Simulation summary

Calculations on Cl8MnNa3Tl3 [R-3m] with r2SCAN+U+rVV10 yield a magnetic moment of 0.00 μ_B/atom. With r2SCAN+U+rVV10, we obtain for Cl7Cs2Mn2 [Cmmm] a magnetic moment of 0.00 μ_B/atom. With DFT (r2SCAN), we obtain for NaO5S3U3 [P-62m] a magnetic moment of 0.00 μ_B/atom. Calculations on BaCo2Sn8 [Cccm] with DFT (r2SCAN) yield a magnetic moment of 0.00 μ_B/atom. With r2SCAN+U, we obtain for Cu2F9PbTl3 [C2] a magnetic moment of 0.00 μ_B/atom. With DFT (r2SCAN), we obtain for Ta2MnRh [P4/mmm] a magnetic moment of 0.65 μ_B/atom. Calculations on Rb3NaCa2F9 [P-3m1] with DFT (r2SCAN) yield a magnetic moment of 0.07 μ_B/atom. With r2SCAN+rVV10, we obtain for BrClFU [R3m] a magnetic moment of 0.00 μ_B/atom.